Simulation summary

GeHf₂O₆ [C222], +1.5% biaxial strain in the (100) plane; DFT (PBEsol); elastic strain energy: 2.472 meV/atom; average in-plane normal stress (+ tensile, − compressive): 1.231 GPa
B₆N₅P [Cm], +2% biaxial strain in the (010) plane, other dimensions held; DFT (PBEsol); elastic strain energy: 13.53 meV/atom; average in-plane normal stress (+ tensile, − compressive): 15.69 GPa